Computed values

AuRhS2(01-15) (R-3m, rhombohedral), terminated by a half layer of Au over S by DFT (r2SCAN) -> E_surf 0.87 J/m^2
Bi2Cu2O2TeSe(1 0 1) (P4mm, tetragonal), terminated by Te over O, from the bulk band edges by hybrid DFT (HSE06) -> EA 4.63 eV
Zn2TaN3 (Cmc2_1, orthorhombic), Ta-on-Zn antisite defect (Ta_Zn) by DD-RSH-CAM -> trap level E_t − E_v (0/1-) 3.78 eV, trap depth E_c − E_t (0/1-) 0.26 eV
LaMgB3O7(0 1 0) (Cmme, orthorhombic), terminated by a half layer of LaO over BO by DFT (r2SCAN) -> Δz of surface La (positive away from the slab center) -0.33 Å, Δz of surface O (positive away from the slab center) 0.09 Å